{"formula": "clean W(110)", "case": "surface W atom (bonded to 10 W, and to O of the adsorbate; 0.1 Å above the adsorbate-free surface's top heavy atom; one of 3 alike) beside intact adsorbed EtCOOH, at a coverage of 0.88/nm²", "xc": "r2SCAN ΔSCF on r2SCAN+rVV10 geometries", "remark": "its lab check passed, but had no case like this", "W 4f7/2 XPS peak position on a Fermi-referenced binding-energy scale calibrated with one measured line [eV]": 31.38, "XPS chemical shift of W 4f7/2 from the substrate component [eV]": -0.01, "W 4f7/2 XPS shift due to initial-state effects, measured from the substrate's own peak [eV]": 0.16, "final-state contribution to the W 4f7/2 core-level shift relative to the substrate peak [eV]": -0.17}